First-principles data

Q: What does LDA give for the neutral V_Cd defect in cubic ordered Cd0.75Zn0.25S (space group No. 215) (32-site supercell) (remark: doubtful: the moment doesn't fit the electron count, so bands are partly filled on this k-mesh)?
A: The total magnetic moment per cell is 0.717 Bohr magnetons and the maximum site-projected spin moment is 0.064 Bohr magnetons.

Task: estimate the LDA result for the rhombohedral ordered GaP0.4As0.6(11-20) surface (space group No. 160) (6.0 Å thin film).
Answer: CBM depth below vacuum 4.92 eV

Task: estimate the r2SCAN result for the orthorhombic NiAl2(001) surface (space group No. 71) (8.0 Å thin film).
Answer: electron work function 4.16 eV

Q: What does PBEsol give for the orthorhombic GeSiC(010) surface (space group No. 44) (3.4 Å thin film)?
A: The electron work function is 3.68 eV.

Task: estimate the PBEsol result for the (100) surface of Ga4AlBi5 (space group Imm2) (9.0 Å film).
Answer: E_surf 0.41 J/m^2

Q: What does LDA give for the orthorhombic Fe3CoB2(110) surface (space group No. 42) (8.8 Å thin film)?
A: The electron work function is 4.82 eV.

Q: What does PBE give for tetragonal Nb5Se4 (space group No. 87)?
A: The density of states within about 0.4 eV of the Fermi energy is 0.530 states/eV per atom.

Q: What does PBE0@PBE give for a free-standing 2D crystal of Janus SnSSe (2-layer) (remark: doubtful)?
A: The ionization energy is 7.26 eV.

Task: estimate the PBE result for monoclinic Al4AsPSb2 (space group No. 6) (remark: doubtful).
Answer: average high-frequency dielectric constant 10.80 and orientationally averaged refractive index in the long-wavelength limit 3.286

Q: What does PW91 give for the rhombohedral GST-124(10-11) surface (space group No. 166) (11.0 Å thin film) (remark: doubtful)?
A: The density of states within about 0.2 eV of the Fermi energy is 0.293 states/eV per atom.

Task: estimate the r2SCAN result for the orthorhombic Ti2Pd3(001) surface (space group No. 63) (6.8 Å thin film) (remark: doubtful: it includes the strain energy of another functional's geometry).
Answer: E_surf 1.66 J/m^2

Q: What does PBEsol give for the Zn_Ga defect in cubic Be4ReGa (space group No. 216) (1 of 4 replaced)?
A: The a is 6.165 Å, the mean dopant-site bond length (CN = 16) is 2.589 Å and the volumetric strain based on volume per atom is -0.248 %.